Calculated properties

a shorted capacitor of wurtzite Al0.67Sc0.33N (0001) between Pt(111) electrodes, 8 cation planes thick, ordered alloy with zigzag chains of the rarer cation, fcc Pt strained to fit the film, abrupt single-domain model, with Al in place of the metal of the electrode's first plane at its top interface, polarized away from the top interface, planes counted from the interface that the polarization points away from | r²SCAN+rVV10 (remark: not checked against measurements; an electrode reconstructed) | out-of-plane polar off-centering of cations relative to anions in cation plane 7: 0.51 Å | out-of-plane polar off-centering of cations relative to anions in cation plane 8: 0.56 Å
short-circuited capacitor of tetragonal P4mm BaTiO3 (001) between a SrO-terminated SrRuO3(001) bottom electrode and an Ag(001) top electrode, thickness 17 cation planes, TiO2 ending, SrRuO3 (cubic perovskite) and Ag (fcc) strained to fit the film, abrupt monodomain, downward polarization, plane 1 at the top interface | r²SCAN+rVV10 (remark: not checked against measurements) | out-of-plane polar off-centering of cations relative to anions in cation plane 7: 0.15 Å | out-of-plane polar off-centering of cations relative to anions in cation plane 8: 0.13 Å | out-of-plane polar off-centering of cations relative to anions in cation plane 9: 0.15 Å | out-of-plane polar off-centering of cations relative to anions in cation plane 10: 0.14 Å | out-of-plane polar off-centering of cations relative to anions in cation plane 11: 0.15 Å | out-of-plane polar off-centering of cations relative to anions in cation plane 12: 0.14 Å